Calculated properties

Task: estimate the DFT (r2SCAN) result for HfZrFeSi2 (C2/m).
Answer: principal EFG component V_zz at the Hf site 9.94 ×10²¹ V/m², η_Q(Hf) 0.74, absolute value of eQV_zz/h at the hafnium nucleus 810 MHz, highest zero-field quadrupole resonance frequency of the Hf nuclei 163 MHz, principal EFG component V_zz at the Zr site -3.03 ×10²¹ V/m² and η_Q(Zr) 0.70